Calculated properties

- Mn$_{2}$FeGe$_{3}$ [Cmmm], dilute P solute: r2SCAN heat of solution of P -0.23 eV, heat of solution of P at saturation 1.11 eV, change of volume by one atom of P -2.7 Å³, excess of the heat at saturation over that from the element 1.35 eV